Simulation summary

## half-Heusler TmNiSb(110), 4.4 Å film
r2SCAN results
remark: doubtful: the cell isn't fully relaxed
surface energy γ: 1.00 J/m²